Simulation summary

Compound  Case  Method  Remark  Result
Al(CH3CH(CH2)CH3)3I adsorbed on Al-terminated D023-ZrAl3(110)  -  optB88-vdW//rev-vdW-DF2  the same calculation in rev-vdW-DF2 missed its lab check; an adsorbate has partly split  formation energy (against Al(s), CH4(g), HI(g) and H2(g)) 4.37 eV
a Si vacancy near the interface of SiO2 on the polar faces of 4H-SiC (model 3)  3.2 Å into the 4H-SiC from interface 1, the Si face, (0001), of 4H-SiC against SiO2, at a site bonded to 4 C, Fermi level at the VBM of 4H-SiC, against Si  DFT (r2SCAN)  one site in one model; the defect moves or rebonds away from this site; a broken-symmetry spin state; not checked against measurements  formation energy (charge 0) 7.28 eV
O vacancy near the amorphous SiO$_{2}$/β-Ga$_{2}$O$_{3}$(-201) interface  1.7 Å into the β-Ga2O3 from interface 1, at a site bonded to 3 Ga, Fermi level at the VBM of β-Ga2O3, against O2 molecules  HISS  one site in one model; not checked against measurements  formation energy (charge +1) 0.75 eV; formation energy (charge 0) 4.44 eV
self-trapped holes (a peroxide at charge +2) in amorphous Ga-Zn oxide (Ga:Zn = 1:1)  on atoms within a few Å of an O site at the top of the valence band, originally bonded to Ga at 1.85 Å, Zn at 1.92 Å, Zn at 2.04 Å, Fermi level at the conduction band minimum, against the perfect film  DFT (r2SCAN)  a learned potential made the glass; not checked against measurements, and a related check on crystals missed; one site in one model  formation energy (charge +2) 3.67 eV